First-principles data

Ru₂Al₃ (space group No. 139), Y on the Al site, the lowest of the inequivalent sites, rich limits set by the pure elements or spontaneous vacancies, ignoring other compounds | DFT (r2SCAN) (remark: not checked against measurements) | Y impurity formation energy in the Ru-rich limit, referenced to bulk Y: 0.32 eV | Y impurity formation energy in the Al-rich limit, referenced to bulk Y: 1.60 eV
scandium trialuminide (Al₃Sc) (space group No. 221), V_Al–Br complex, Br next to 4 Sc and 8 Al, including the vacancy's formation, Br taken from Br2 gas, removed Al referred to the pure element | DFT (r2SCAN) (remark: not checked against measurements) | solution energy E_sol excluding zero-point energy: 2.08 eV | dissolution energy including zero-point vibrational energy: 2.09 eV